SrNaAsS4 in Ama2, orthorhombic, light: 405, lifetime: 1, gap: G0W0, bands: semilocal by a photovoltaic cell's simulation (drift-diffusion, with G0W0's gap and AMSET on r²SCAN's bands) -> PCE under a 405 nm laser 0.00 %
ordered Sb2Se2.25S0.75 in P-1, triclinic by a photovoltaic cell's simulation (drift-diffusion, with HSE06's gap and AMSET on r²SCAN's bands) -> PCE under a 405 nm laser 26.3 %, J–V curve fill factor at a laser wavelength of 405 nm 82 %, zero-bias spectral responsivity (SR) at a laser wavelength of 405 nm 327 mA/W, open-circuit voltage under 405 nm laser illumination 0.98 V